Simulation summary

| compound | symmetry | method | net magnetic moment μ [μB/atom] |
|---|---|---|---|
| alpha-FeP4 | - | r²SCAN | 0.00 |
| rhombohedral BaTa2O3(PO4)2 | R32 | r²SCAN | 0.00 |
| monoclinic Cu2Ta4O11 | P2_1/c | r²SCAN | 0.00 |
| hexagonal Ni4BiSb3 | P-6m2 | r²SCAN | 0.00 |